Calculated properties

## Na2TlPO4 [I-42m]
PBEsol results
remark: doubtful: the cell is unstable against strain in DFT
elastic constant C11: 106.0 GPa
elastic constant C12: 31.81 GPa
elastic constant C13: 42.44 GPa
elastic constant C33: 58.81 GPa
elastic constant C44: -30.19 GPa

## Li2AuBr [Fm-3m]
PBEsol results
elastic constant C11: 85.55 GPa
elastic constant C12: 6.35 GPa
elastic constant C44: -0.17 GPa

## PdGeF6 [R-3m]
PBEsol results
elastic constant C11: 5.44 GPa
elastic constant C12: 2.16 GPa
elastic constant C13: 10.49 GPa
elastic constant C33: 131.6 GPa
elastic constant C44: 8.14 GPa

## GaSc3N3As [P3m1]
HSE06 results
remark: doubtful: the cell is unstable against strain in DFT
elastic constant C11: 172.0 GPa
elastic constant C12: 82.50 GPa
elastic constant C13: 96.82 GPa
elastic constant C33: 167.0 GPa
elastic constant C44: -35.05 GPa

## TaAlW2 [Fm-3m]
PET-OMAD-S (machine-learned potential) results
elastic constant C11: 200.9 GPa
elastic constant C12: 220.3 GPa
elastic constant C44: 109.1 GPa

## cadmium cyanamide [C2/m]
PBEsol results
elastic constant C11: 119.4 GPa
elastic constant C12: 61.51 GPa
elastic constant C13: 81.24 GPa
elastic constant C33: 264.3 GPa
elastic constant C44: 11.79 GPa

## NiMgS2 [P-4m2]
r2SCAN+rVV10 results
remark: doubtful: the cell is unstable against strain in DFT
elastic constant C11: 57.00 GPa
elastic constant C12: 107.1 GPa
elastic constant C13: 12.88 GPa
elastic constant C33: 27.23 GPa
elastic constant C44: 6.78 GPa

## Ba4C3F [Pm-3m]
LDA results
remark: doubtful: the cell is unstable against strain in DFT
elastic constant C11: 24.57 GPa
elastic constant C12: 66.93 GPa
elastic constant C44: 21.90 GPa

## Cd3Sn [Pm-3m]
PET-OMat-S (machine-learned potential) results
elastic constant C11: 52.99 GPa
elastic constant C12: 52.94 GPa
elastic constant C13: 48.08 GPa
elastic constant C33: 54.21 GPa
elastic constant C44: 10.75 GPa

## Pt3Si2 [P-3m1]
PET-OMAD-S (machine-learned potential) results
remark: doubtful: the cell is unstable against strain in DFT
elastic constant C11: 132.4 GPa
elastic constant C12: 367.5 GPa
elastic constant C13: 148.2 GPa
elastic constant C33: 203.3 GPa
elastic constant C44: -80.38 GPa

## SnCd3Te4 [I-42m]
PBEsol results
remark: doubtful: the cell is unstable against strain in DFT
elastic constant C11: 43.17 GPa
elastic constant C12: 34.05 GPa
elastic constant C13: 33.50 GPa
elastic constant C33: 43.88 GPa
elastic constant C44: -7.75 GPa

## LiYOSe [R3m]
SevenNet-0+D3(BJ) (machine-learned potential) results
remark: doubtful: it relaxed to a cell whose proportions differ from the given one's by over 8%
elastic constant C11: 97.66 GPa
elastic constant C12: 62.81 GPa
elastic constant C13: 38.04 GPa
elastic constant C33: 57.41 GPa
elastic constant C44: 15.13 GPa

## Cu3Si4 [I4/mmm]
PBEsol results
remark: doubtful: the cell is unstable against strain in DFT
elastic constant C11: 128.3 GPa
elastic constant C12: 128.6 GPa
elastic constant C13: 79.92 GPa
elastic constant C33: 263.9 GPa
elastic constant C44: -17.85 GPa

## Lu2SbTe [P4/mmm]
PET-OMAD-S (machine-learned potential) results
elastic constant C11: 64.07 GPa
elastic constant C12: 83.14 GPa
elastic constant C13: 16.98 GPa
elastic constant C33: 134.4 GPa
elastic constant C44: -8.33 GPa

## K2BaMnBr6 [P-3m1]
PBEsol results
remark: doubtful: the cell is unstable against strain in DFT
elastic constant C11: 16.76 GPa
elastic constant C12: 5.06 GPa
elastic constant C13: 3.99 GPa
elastic constant C33: 29.77 GPa
elastic constant C44: -6.05 GPa

## NbRuNiAl [F-43m]
PET-OMat-S (machine-learned potential) results
elastic constant C11: 194.4 GPa
elastic constant C12: 195.3 GPa
elastic constant C44: 78.38 GPa

## ScB4N5 [I-4m2]
MACE-MPA-0 (machine-learned potential) results
remark: doubtful: the cell is unstable against strain in DFT
elastic constant C11: 595.2 GPa
elastic constant C12: 87.03 GPa
elastic constant C13: 203.8 GPa
elastic constant C33: 476.0 GPa
elastic constant C44: -700.0 GPa

## In2GaB6 [R-3m]
PET-OMat-S (machine-learned potential) results
elastic constant C11: 331.3 GPa
elastic constant C12: 126.1 GPa
elastic constant C13: 58.25 GPa
elastic constant C33: 127.7 GPa
elastic constant C44: -22.78 GPa

## LaScO2Te [I4mm]
PBEsol results
remark: doubtful: the cell is unstable against strain in DFT
elastic constant C11: 175.2 GPa
elastic constant C12: 44.12 GPa
elastic constant C13: 43.20 GPa
elastic constant C33: 125.4 GPa
elastic constant C44: -15.25 GPa

## LuAu2In2 [I4/mmm]
PET-OMat-S (machine-learned potential) results
remark: doubtful: the cell is unstable against strain in DFT
elastic constant C11: 85.42 GPa
elastic constant C12: 99.13 GPa
elastic constant C13: 61.42 GPa
elastic constant C33: 151.8 GPa
elastic constant C44: 4.68 GPa

## Sr2HgP2 [I4/mmm]
SOGGA results
elastic constant C11: 76.25 GPa
elastic constant C12: 29.61 GPa
elastic constant C13: 5.94 GPa
elastic constant C33: 96.94 GPa
elastic constant C44: -1.48 GPa

## SrPdZn4 [F-43m]
SevenNet-0 (machine-learned potential) results
elastic constant C11: 61.66 GPa
elastic constant C12: 59.12 GPa
elastic constant C44: -32.27 GPa

## SrYCd4 [I-4m2]
SevenNet-0 (machine-learned potential) results
elastic constant C11: 34.38 GPa
elastic constant C12: 39.27 GPa
elastic constant C13: 35.20 GPa
elastic constant C33: 57.67 GPa
elastic constant C44: -11.00 GPa

## MgTiPtIr [F-43m]
PET-OMat-S (machine-learned potential) results
remark: doubtful: the cell is unstable against strain in DFT
elastic constant C11: 115.8 GPa
elastic constant C12: 202.3 GPa
elastic constant C44: 86.75 GPa